First-principles data

| formula | symmetry | system | theory | remark | result | experimental value |
|---|---|---|---|---|---|---|
| BSb | F-43m | - | PBEsol | - | volume per atom 17.9 A^3/atom | - |
| 6H-CSi | P6$_3$mc, No. 186 | - | PET-OMAD-S (machine-learned potential) | - | transverse acoustic velocity v$_T$ in polycrystalline form 7.394 km s⁻¹; elastic Debye temperature θ$_D$ 1112 K | Debye temperature 1200 K (6H, 300 K); CSi (phase not stated): transverse speed of sound 7485 m/s (ceramic) |
| L12 PdCu3 | Pm-3m | +0.8% biaxial strain in the (001) plane | WC | - | density of states within about 0.2 eV of the Fermi energy 0.381 states/eV per atom | - |
| BLaNV | P4/nmm, No. 129 | - | r2SCAN | doubtful | E$_f$ -0.89 eV atom⁻¹ | - |